formula & system & method & remark & trap level Et − Ev (0/−) [eV] & trap depth Ec − Et (0/−) [eV] & trap level Et − Ev (−/2−) [eV] & trap depth Ec − Et (−/2−) [eV] & trap level Et − Ev (0/2−) [eV] & trap depth Ec − Et (0/2−) [eV] \\
\hline
a-HfO2 & C_Hf center, mean of the individual site values & HSE06 & this method failed its lab check; a learned potential made the glass & 4.60 & 1.02 & 3.11 & 2.51 & 3.85 & 1.77 \\